[r2SCAN] diopside (CaMgSi2O6) (C2/c): binding energy of a hydrogen-like donor = 141.1 meV, orbital radius of a hydrogen-like donor = 6.6 Å, static permittivity that screens a point charge = 8.0
[r2SCAN+rVV10] orthorhombic Sr3As4 (Fdd2, No. 43): binding energy of a hydrogen-like donor = 26.1 meV, orbital radius of a hydrogen-like donor = 17.7 Å, static permittivity that screens a point charge = 15.5
[r2SCAN] orthorhombic CaGa2S4 (Cccm, No. 66): binding energy of a hydrogen-like donor = 77.2 meV, orbital radius of a hydrogen-like donor = 9.0 Å, static permittivity that screens a point charge = 10.6
[r2SCAN+rVV10] Ag2InGaTe2Se2 (C2): binding energy of a hydrogen-like donor = 7.6 meV, orbital radius of a hydrogen-like donor = 80.7 Å, static permittivity that screens a point charge = 11.7
[r2SCAN] orthorhombic SrLu2O4 (Pnma, No. 62): binding energy of a hydrogen-like donor = 52.3 meV, orbital radius of a hydrogen-like donor = 7.8 Å, static permittivity that screens a point charge = 17.5
[r2SCAN] tetragonal Ag2ZnGeS4 (I-42m, No. 121): binding energy of a hydrogen-like donor = 30.3 meV, orbital radius of a hydrogen-like donor = 25.4 Å, static permittivity that screens a point charge = 9.4
[r2SCAN] orthorhombic Y3GaO6 (Cmc21, No. 36): binding energy of a hydrogen-like donor = 50.8 meV, orbital radius of a hydrogen-like donor = 10.5 Å, static permittivity that screens a point charge = 13.5
[r2SCAN+rVV10] tetragonal Mg2Cd2Te3Se (P-4m2, No. 115): binding energy of a hydrogen-like donor = 28.4 meV, orbital radius of a hydrogen-like donor = 29.2 Å, static permittivity that screens a point charge = 8.7
[r2SCAN+rVV10] rhombohedral CsSbTe2 (R-3m, No. 166): binding energy of a hydrogen-like donor = 2.8 meV, orbital radius of a hydrogen-like donor = 72.6 Å, static permittivity that screens a point charge = 38.0
[r2SCAN] tetragonal AgCd2GaS4 (I-42m, No. 121): binding energy of a hydrogen-like donor = 29.6 meV, orbital radius of a hydrogen-like donor = 26.6 Å, static permittivity that screens a point charge = 9.1
[r2SCAN] tetragonal Ag3CuS2 (I41/a, No. 88): binding energy of a hydrogen-like donor = 32.3 meV, orbital radius of a hydrogen-like donor = 14.0 Å, static permittivity that screens a point charge = 16.3
[r2SCAN] cubic GeSi7 (P-43m, No. 215): binding energy of a hydrogen-like donor = 29.2 meV, orbital radius of a hydrogen-like donor = 20.5 Å, static permittivity that screens a point charge = 12.0
[r2SCAN+rVV10] Mg2HgSe3 (Cc): binding energy of a hydrogen-like donor = 27.8 meV, orbital radius of a hydrogen-like donor = 26.1 Å, static permittivity that screens a point charge = 10.0
[r2SCAN] tetragonal ZnAl2GeN4 (I-42m, No. 121): binding energy of a hydrogen-like donor = 53.2 meV, orbital radius of a hydrogen-like donor = 15.2 Å, static permittivity that screens a point charge = 8.9
[r2SCAN+rVV10] trigonal Mg3TeSe2 (P-3m1, No. 164): binding energy of a hydrogen-like donor = 13.5 meV, orbital radius of a hydrogen-like donor = 28.5 Å, static permittivity that screens a point charge = 18.5
[r2SCAN+rVV10] rhombohedral MgZnTeSe (R3m, No. 160): binding energy of a hydrogen-like donor = 32.2 meV, orbital radius of a hydrogen-like donor = 26.6 Å, static permittivity that screens a point charge = 8.4
[r2SCAN+rVV10] cubic Mg3HgS4 (P-43m, No. 215): binding energy of a hydrogen-like donor = 51.9 meV, orbital radius of a hydrogen-like donor = 16.7 Å, static permittivity that screens a point charge = 8.4
[PBEsol] chalcopyrite CdSiAs2: binding energy of a hydrogen-like donor = 2.8 meV, orbital radius of a hydrogen-like donor = 160.4 Å, static permittivity that screens a point charge = 16.1
[r2SCAN+rVV10] Bi4Sb2S9 (C2/c): binding energy of a hydrogen-like donor = 4.7 meV, orbital radius of a hydrogen-like donor = 44.6 Å, static permittivity that screens a point charge = 33.4
[r2SCAN] monoclinic Ba2ZnO3 (C2/c, No. 15): binding energy of a hydrogen-like donor = 21.3 meV, orbital radius of a hydrogen-like donor = 17.8 Å, static permittivity that screens a point charge = 18.7
[r2SCAN+rVV10] MgHgS2 (P-4m2): binding energy of a hydrogen-like donor = 20.6 meV, orbital radius of a hydrogen-like donor = 29.6 Å, static permittivity that screens a point charge = 11.9
[r2SCAN+rVV10] KHo2CuSe4 (Cmcm): binding energy of a hydrogen-like donor = 74.2 meV, orbital radius of a hydrogen-like donor = 6.7 Å, static permittivity that screens a point charge = 14.6
[r2SCAN] rhombohedral Sr4SnO6 (R-3c, No. 167): binding energy of a hydrogen-like donor = 31.1 meV, orbital radius of a hydrogen-like donor = 15.1 Å, static permittivity that screens a point charge = 15.1
[r2SCAN] tetragonal NaY(SeO4)2 (I-4, No. 82): binding energy of a hydrogen-like donor = 112.57 meV, orbital radius of a hydrogen-like donor = 6.5 Å, static permittivity that screens a point charge = 10.4